DFT results

* La2Pd2O7(211) surface [No. 227]: r2SCAN work function 4.96 eV
* SrAl5 [P6/mmm], (30-31) surface: r2SCAN+rVV10 work function 3.56 eV
* Sr2Ni9Sn(010) surface [No. 65]: r2SCAN work function 2.87 eV
* SrMnSi2(130) surface [No. 63]: r2SCAN work function 3.17 eV
* Cr3Si4(110) surface [No. 139], NSP calculation: PBEsol work function 4.55 eV
* ZrNi4In(110) surface [No. 216], NSP calculation: PBEsol work function 4.36 eV
* HfAl2(100) surface [No. 227]: r2SCAN work function 3.84 eV
* ScZr2N2(105) surface [No. 71]: r2SCAN work function 2.81 eV
* Ti2Cr3Si(11-20) surface [No. 194], NSP calculation: r2SCAN work function 3.85 eV
* LiAu2Si(100) surface [No. 62]: r2SCAN work function 4.04 eV
* Sc2Co3Al(11-23) surface [No. 166]: r2SCAN+rVV10 work function 3.86 eV
* ZrFeP(210) surface [No. 62], NSP calculation: r2SCAN+rVV10 work function 4.00 eV
* Hf2N(120) surface [No. 58]: r2SCAN work function 3.93 eV
* MnPt2 [I41/amd], (116) surface: r2SCAN work function 5.04 eV
* La3Ta2N6(102) surface [No. 139]: r2SCAN work function 2.83 eV
* Ti4ON4(130) surface [No. 87]: r2SCAN+rVV10 work function 3.31 eV
* 312 MAX phase Ti3SnC2(0001) surface: r2SCAN+rVV10 work function 4.92 eV
* MgPt5P(112) surface [No. 123]: r2SCAN work function 5.13 eV
* LaSnH(041) surface [No. 63]: r2SCAN work function 3.48 eV
* MnSb3(211) surface [No. 204]: r2SCAN work function 4.51 eV
* Li2CaAu3(11-20) surface [No. 194]: r2SCAN work function 3.20 eV
* AgSn2Sb3(130) surface [No. 71]: r2SCAN work function 4.42 eV
* Ta5Au(131) surface [No. 65]: PBEsol work function 4.67 eV
* B27 HfB(210) surface: LDA work function 4.17 eV
* TiW3(110) surface [No. 225]: r2SCAN work function 4.79 eV
* Zr7N8(120) surface [No. 2]: r2SCAN work function 2.34 eV
* Hf2TcGa2 [P4/mbm], (100) surface: r2SCAN work function 3.74 eV
* Ti8Si(001) surface [No. 139]: r2SCAN work function 3.89 eV
* Ni5Cu7(061) surface [No. 65]: r2SCAN work function 4.90 eV
* B19 MoIr(101) surface: LDA work function 4.71 eV
* DyCoCd [Cmcm], (170) surface: r2SCAN work function 3.71 eV
* Sc4GaS2 [Cmcm], (012) surface: r2SCAN+rVV10 work function 3.88 eV